When GaAl2ScO6 (R3, rhombohedral) (+1.12% [1-100]/[0001] shear strain) is calculated with DFT-PBEsol, the CBM effective mass is 0.44 m_e.
We ran hybrid DFT (HSE06) on Al2YN3 (Immm, orthorhombic) and found that its theoretical lowest direct band-gap energy E_dir is 3.248 eV.
When In0.5Al0.5N (alloy, wurtzite, P63mc) is measured, the optical gap is 2.56 eV (film, sputtered on sapphire, degenerate n-type 10^20-10^21 cm-3, Burstein-Moss shifted). When ordered In0.5Al0.5N (P3m1, trigonal) (under 3 GPa) is calculated with GW (G0W0 from PBE), the theoretical energy band gap is 1.80 eV.
When Ge3Si5 (R3m) is calculated with DFT-PBEsol, the volume is 21.0 Å³/atom.
When MgSiPAs (R3m, rhombohedral) is calculated with DFT (LDA), the volume is 21.9 Å³/atom.
We ran DFT (r2SCAN) on Ga2Cr2GeO8 (C2/m, monoclinic) and found that its max. atomic spin moment ms is 2.860 Bohr magnetons.
We ran GFN1-xTB (tight binding) on In4NPAs2 (Pm) (+2.4% uniaxial strain along [010], other dimensions held) and found that its ΔE vs. the undeformed cell is 3.780 meV atom⁻¹ and its uniaxial stress (tension positive) is 2.040 GPa.
We ran DFT-PBE on fluorite-type In2Pt and found that its elastic constant C44 is 29.00 GPa.
We ran DFT-PBEsol on V2FeCuO7 (C2, monoclinic) ((010) in-plane biaxial strain of +1.6%) and found that its net magnetic moment μ is 0.45 μ_B/atom.
When hexagonal gallium monophosphide ((10-10) in-plane biaxial strain of -1%) is calculated with GFN1-xTB (tight binding), the lowest zone-centre optic mode frequency (negative when imaginary) is 70.11 cm-1.
When Mn4O5 (Cmcm) is calculated with DFT (r2SCAN) (remark: not the ground state; doubtful: it includes the strain energy of another functional's geometry), the ΔEf is -1.98 eV atom⁻¹.
Measurements on Fe (Im-3m) find a bulk modulus of 168.3 GPa (isothermal). When bcc elemental iron (Im-3m, cubic) is calculated with DFT (r2SCAN), the incompressibility is 165 GPa.
We ran DFT-PBE on Sn5InMn6Tm (P-6m2, hexagonal) and found that its volume is 17.8 Å³/atom.
We ran DFT-PBEsol on PdSeS (P21/c) (-0.8% biaxial strain in the (010) plane) and found that its lattice constant a is 5.624 angstrom, its lattice parameter b is 7.805 angstrom, its c-axis length is 5.531 angstrom, its ρ_calc is 5.949 g/cm^3, its mean distance to the closest neighbouring atom is 2.273 angstrom and its minimum first-shell coordination distance d_min of Pd is 2.323 angstrom.
We ran DFT-PBE on BaMgTe2O7 (Ama2) (-1.5% uniaxial strain along [100]) (remark: doubtful) and found that its reciprocal of the direction-averaged inverse hole effective mass is 1.683 m_e.
When ReZrS4 (P-6m2, hexagonal) is calculated with r²SCAN+rVV10, the net magnetic moment μ is 0.02 μ_B/atom.